Within SevenNet-l3i5+D3(BJ) (machine-learned potential), ordered NaTa0.5Nb0.5O3 (space group R3) is found to have a volume of 12.1 Å³ per atom.

A sheet of FeCl2 (space group R-3m) (1 layer) was studied in DFT (LDA), where its calculated band gap equals 0.00 eV.

MnCo2Pd (space group P4mm) was studied in MACE-MPA-0 (machine-learned potential), where its volume equals 13.0 Å³ per atom.

A neutral Sn-on-Se antisite (next to 3 Sn) in SnZnSe2 (space group R3m) (28-atom cell, from the pure elements) was studied in optB86b-vdW (remark: doubtful: it includes the strain energy of another functional's geometry), where its formation energy equals 1.37 eV.